Computed values

We ran PET-OMAD-S+D3(BJ) (machine-learned potential) on corundum-type In2O3 (#167) (+3.6% biaxial strain in the (0001) plane) and found that its strain energy Es is 29.49 meV atom⁻¹ and its average in-plane stress (σxx + σyy)/2 (tensile > 0) is 10.48 GPa.